Calculated properties

optB86b-vdW on r2SCAN geometries predicts that Ti impurity in divanadium nitride [P-31m, No. 162] (rich limits from the elemental reference phases or the onset of spontaneous vacancy formation, neglecting secondary compound phases) (remark: the same calculation in r2SCAN missed its lab check; this route is in doubt) has an activation energy for V-vacancy-mediated diffusion at equilibrium under V-rich conditions, referenced to the most stable site of 5.41 eV and an equilibrium activation energy for diffusion by the V vacancy mechanism, relative to its most stable site (N-rich limit) of 3.76 eV.